Calculated properties

We ran HSE06 on SnCdNa₂S₄ (space group C2) and found that its calculated VBM–CBM gap is 3.07 eV.
When pyrochlore yttrium dititanate (space group Fd-3m) is calculated with PBE+D3, the highest zone-center phonon frequency with LO-TO splitting is 768 cm^-1.